An ordered monolayer of the thiol C10H5F17S (R-SH → RS* + ½ H2, R = 1H,1H,2H,2H-perfluorodecyl) on clean Pd(111) (grafting density 3.05 molecules/nm², 1 per simulation cell) was studied in rev-vdW-DF2 (remark: this kind of calculation missed its lab check; r2SCAN+rVV10's magnetism here may be an artefact; such tilts were far too large), where its tilt of the tails from the surface normal equals 46 degrees.
Within rev-vdW-DF2, an ordered monolayer of the carboxylic acid C8H8O2 (R-COOH → RCOO* + H*, R = benzyl, H* on a surface anion) on bare AlN(10-10) (3.24 molecules per nm², 1 per cell) (remark: this kind of calculation missed its lab check; such tilts were far too large) is found to have a tilt of the tails from the surface normal of 70 degrees.
An ordered monolayer of the phosphonic acid C8H19O3P (R-PO(OH)2 → RPO3H* + ½ H2, R = octyl) on bare WC(0001), ending in W (grafting density 4.55 molecules/nm², 1 per simulation cell) was studied in rev-vdW-DF2 (remark: this kind of calculation missed its lab check; such tilts were far too large), where its tilt of the tails from the surface normal equals 38 degrees.
Within rev-vdW-DF2, an ordered monolayer of the carboxylic acid C12H24O3 (R-COOH → RCOO* + ½ H2, R = 11-hydroxyundecyl) on clean Au(111) (grafting density 4.58 molecules/nm², 1 per simulation cell) (remark: this kind of calculation missed its lab check; such tilts were far too large; without the herringbone reconstruction) is found to have a tilt of the tails from the surface normal of 38 degrees.
An ordered monolayer of the carboxylic acid C5H10O2 (R-COOH → RCOO* + ½ H2, R = butyl) on clean Rh(111) (grafting density 4.02 molecules/nm², 1 per simulation cell) was studied in rev-vdW-DF2 (remark: this kind of calculation missed its lab check; such tilts were far too large), where its tilt of the tails from the surface normal equals 52 degrees.
An ordered monolayer of the carboxylic acid C9H18O2 (R-COOH → RCOO* + H*, R = octyl, H* on a surface anion) on β-Ga2O3, clean (010) surface (grafting density 1.46 molecules/nm², 1 per simulation cell) was studied in rev-vdW-DF2 (remark: this kind of calculation missed its lab check; such tilts were far too large), where its tilt of the tails from the surface normal equals 93 degrees.
Within rev-vdW-DF2, an ordered monolayer of the sulfonic acid C18H38O3S (R-SO3H → RSO3* + ½ H2, R = octadecyl) on bare Al(111) (4.84 molecules per nm², 1 per cell) (remark: this kind of calculation missed its lab check; such tilts were far too large) is found to have a tilt of the tails from the surface normal of 36 degrees.
An ordered monolayer of the phosphonic acid C10H6F17O3P (R-PO(OH)2 → RPO3* + H2, R = 1H,1H,2H,2H-perfluorodecyl) on clean Ag(111) (grafting density 2.78 molecules/nm², 1 per simulation cell) was studied in rev-vdW-DF2 (remark: this kind of calculation missed its lab check; such tilts were far too large), where its tilt of the tails from the surface normal equals 49 degrees.
An ordered monolayer of the alkene C14H28 (C-H* + R-CH=CH2 → C-CH2CH2R*, R = dodecyl) on diamond(111) fully terminated by H, one H per top-layer C atom (grafting density 3.65 molecules/nm², 1 per simulation cell) was studied in rev-vdW-DF2 (remark: this kind of calculation missed its lab check; such tilts were far too large), where its tilt of the tails from the surface normal equals 51 degrees.
An ordered monolayer of the carboxylic acid C13H10O2 (R-COOH → RCOO* + ½ H2, R = biphenyl-4-yl) on clean W(110) (grafting density 3.54 molecules/nm², 1 per simulation cell) was studied in rev-vdW-DF2 (remark: this kind of calculation missed its lab check; such tilts were far too large; a carboxylate has bent over, and binds through its carbon too), where its tilt of the tails from the surface normal equals 43 degrees.